* MgB2H8 [P42nm]: r2SCAN+D4 calculated band gap 5.8 eV
* PtHfTe$_{4}$ [P2/m]: PET-OMat-S (machine-learned potential) (remark: doubtful: it includes the strain energy of another functional's geometry) energy of formation -0.5 eV per atom
* VTaTi$_{2}$S$_{8}$ [Cmm2], +1.5% biaxial strain in the (100) plane: PBEsol lattice constant a 8.173 Å, lattice constant b 8.393 Å, lattice constant c 6.699 Å, density 4.221 g/cm³, mean distance to the nearest neighbour 2.345 Å, shortest distance from V to its first shell of neighbours 2.289 Å
* BaCd2PAs [P4mm]: PET-MAD-S 1.6 (machine-learned potential) (remark: without LO-TO splitting) top optical phonon 269 cm⁻¹
* LiBSe$_{2}$ [Cm], at 20 GPa: PET-OMat-S (machine-learned potential) volume 14 Å³ per atom
* hcp Ru [P63/mmc], +1% biaxial strain in the (0001) plane: GFN1-xTB (tight binding) lowest optical phonon at the zone centre (negative if imaginary) 156.2 cm⁻¹
* ordered In$_{0.5}$Ga$_{0.5}$Se [R3m]: PBE+D3(BJ) elastic constant C13 12.71 GPa, elastic constant C33 35.70 GPa, elastic constant C44 10.49 GPa
* Cu$_{2}$PBr [P$\bar{6}$m2], at 2 GPa: LDA density of states within about 0.4 eV of the Fermi level 0.343 states/eV per atom
* Al$_{2}$LuLaO$_{6}$ [I$\bar{4}$2m], -2% uniaxial strain along [110]: MACE-MPA-0 (machine-learned potential) volume 10 Å³ per atom
* Sn$_{2}$Pb$_{5}$S$_{5}$Se$_{2}$ [R3m]: LDA energy of formation -0.5 eV per atom
* IrPt3Si4 [Pm], -2.25% biaxial strain in the (001) plane: PBEsol density of states within about 0.2 eV of the Fermi level 0.239 states/eV per atom
* AlSc$_{2}$N$_{3}$ [P$\bar{3}$m1], on the lattice of Sc2GaN3: GW (G0W0 from PBE) calculated smallest direct gap 2.955 eV
* ferberite (iron tungstate), spins alternating (001) planes: LAK (remark: doubtful: it includes the strain energy of another functional's geometry) energy relative to the ferromagnetic start 98.68 meV per Fe atom
* SnGe4SiN8 [R3m]: PBE calculated band gap 1.3 eV
* NiCoB2 [P21/m]: revPBE density of states within about 0.2 eV of the Fermi level 0.493 states/eV per atom
* GeSiN$_{2}$O [Cm], -0.75% biaxial strain in the (001) plane: CHGNet 0.3.0 (machine-learned potential) energy relative to the unstrained cell 0.870 meV/atom, mean in-plane stress, positive in tension -1.424 GPa